Simulation summary

| formula | symmetry | case | method | remark | result |
|---|---|---|---|---|---|
| CsRbLi2Sn2S4 | Cm | - | HSE06 | doubtful: it relaxed to a cell whose proportions differ from the given one's by over 8% | calculated smallest direct gap 2.381 eV; harmonic average of the effective mass of holes over crystal directions 1.388 m₀ |
| Ga$_5$Zn$_3$ | R$\bar{3}$m, #166 | - | MACE-MPA-0 (machine-learned potential) | - | elastic modulus C$_{44}$ 15.09 GPa; Poisson's ratio (Hill) 0.426; polycrystalline longitudinal sound velocity 3.111 km/s; polycrystalline shear wave velocity 1.116 km/s; elastic-constant Debye temperature T$_D$ 145.0 K |
| corundum-type vanadium sesquioxide | - | -3.6% (10$\bar{1}$0) biaxial strain, out-of-plane dimension fixed | PET-OMat-S (machine-learned potential) | without LO-TO splitting | highest-frequency Γ mode without LO–TO splitting 736 cm⁻¹ |
| ordered Mg$_{0.25}$Cd$_{0.75}$Te | P3m1, #156 | - | PBEsol | doubtful | one-third of the trace of the high-frequency dielectric tensor 7.719; mean long-wavelength refractive index 2.778 |
| Mo$_3$NbW | R3m, #160 | - | OFR2 | - | formation energy -0.08 eV per atom |
| La4Pd2Zn2BC | I4/mmm | - | MACE-MPA-0 (machine-learned potential) | - | V/N 23.0 Å³/atom |
| Pb$_2$AlNaO$_6$ | R3, #146 | - | HSE06 | - | frequency of the lowest Γ-point optical mode (negative values denote imaginary frequencies) 127.6 cm⁻¹ |
| AlCdIr$_2$ | P4/mmm, #123 | - | HSE03 | without LO-TO splitting | highest-frequency Γ mode without LO–TO splitting 353 cm⁻¹ |
| WFr$_2$OCl$_5$ | I4mm, #107 | +1% (001) biaxial strain | HSE12 | - | V/N 32.9 Å³/atom |
| SrCs$_2$F$_4$ | I4/mmm, #139 | -1% (001) biaxial strain | HISS+SOC | - | calculated E$_{gap}$ 8.67 eV |
| AlWMo$_2$ | Fm$\bar{3}$m, #225 | - | PBEsol | - | V/N 15.2 Å³/atom |
| MgSrBaTe3 | Cmcm | keeping the BaCaMgTe3 lattice | HSE06 | - | calculated E$_{gap}$ 2.17 eV |
| WTaCSe$_2$ | P3m1, #156 | - | rVV10 | without LO-TO splitting | highest-frequency Γ mode without LO–TO splitting 603 cm⁻¹ |
| ZrSSe | P3m1, #156 | - | LDA | - | V/N 22.2 Å³/atom |
| CuRh$_2$Y$_2$ | Immm, #71 | - | PBEsol+SOC | - | near-Fermi-level density of states (DOS, window half-width ≈ 0.2 eV) 0.558 states/eV per atom |
| TiPtTe4 | P-3m1 | - | HSE06+D3(BJ) | - | near-Fermi-level density of states (DOS, window half-width ≈ 0.2 eV) 0.279 states/eV per atom |
| Zn$_2$PbTe$_3$ | Imm2, #44 | - | PBEsol | - | electron effective mass m* 0.47 m₀ |
| Au$_2$Ca$_2$PSb | P3m1, #156 | - | HSE06 | - | bulk modulus B 60 GPa |
| L12 InPt$_3$ | Pm$\bar{3}$m, #221 | - | SevenNet-l3i5 (machine-learned potential) | - | formation energy -0.38 eV per atom |
| In$_2$Ba | P6/mmm, #191 | - | HSE06 | - | elastic modulus C$_{13}$ 14.73 GPa; elastic modulus C$_{33}$ 39.58 GPa; elastic modulus C$_{44}$ 18.19 GPa; Poisson's ratio (Hill) 0.222; polycrystalline longitudinal sound velocity 3.272 km/s; polycrystalline shear wave velocity 1.956 km/s |
| NiLa$_2$O$_2$ | I4/mmm, #139 | - | LDA | doubtful: the cell's symmetry or starting geometry may have kept it from a lower structure | magnetization M 0.00 μB/atom |
| Zr$_2$SSe$_2$Te | Cm, #8 | - | r2SCAN+D3(BJ)-ATM | - | formation energy -1.52 eV per atom |
| IrPbKH$_6$ | F$\bar{4}$3m, #216 | - | SevenNet-0 (machine-learned potential) | - | formation energy -0.24 eV per atom |
| NaKPH | P3m1, #156 | - | MACE-MPA-0 (machine-learned potential) | - | formation energy -0.36 eV per atom |